DFT results

At the ωB97M-V//ωB97X-D3(BJ) level, the vapor-phase conversion of TaCl5 and GeH4 into TaHCl4 and GeH3Cl by exchange of ligands (remark: not checked against measurements) shows a ΔH‡ (298 K, singlet path, vs. separated reactants) of 86.7 kJ mol⁻¹.